Calculated properties

When NaCaHgSb [F-43m, no. 216] is calculated with PET-OMAD-S (machine-learned potential), the softest optical mode frequency at q = 0 (negative if unstable) is 58.77 cm⁻¹, the orientation-averaged phonon thermal conductivity at 300 K is 0.709 W/(m·K) and the lattice thermal conductivity (κxx + κyy + κzz)/3 at 300 K with one isotope per element is 0.711 W/(m·K).
When SrCa2LaNi [P4/mmm, no. 123] is calculated with vdW-DF-cx, the softest optical mode frequency at q = 0 (negative if unstable) is 56.81 cm⁻¹.